Calculated properties

crystal  symmetry  theory  density [g/cm³]  energy above competing phases [meV/atom]  cohesive energy [eV/atom]
La2InCrO6  P21/c, #14  PBE  6.78  35  5.97